First-principles data

* Ho₂O₃ (holmia) (C2/m): DFT-HSE06 (remark: 4f levels left out) theoretical smallest direct gap 5.84 eV; vs experiment: Ho2O3 (Ia-3): band gap = 5.3 eV
* ZrNiPb (F4̄3m): DFT-r2SCAN theoretical smallest direct gap 1.19 eV
* BaSr₂Sb₂ (P3̄m1): DFT-HSE06 theoretical smallest direct gap 2.13 eV
* Cs₂TeSe₂ (Imm2): DFT-HSE06 theoretical smallest direct gap 1.47 eV
* Rb2Pb2O3 (R-3m): DFT-HSE06 theoretical smallest direct gap 2.30 eV, ρ_calc 6.01 g/cm^3, E_compound − E_competing phases 22 meV/atom
* Bi₂CdO₄ (C2/m): DFT-HSE06 theoretical smallest direct gap 3.32 eV
* CsAlS₂ (C2/c): DFT-r2SCAN theoretical smallest direct gap 4.07 eV
* KGaSe₂ (C2/c): DFT-HSE06 theoretical smallest direct gap 3.43 eV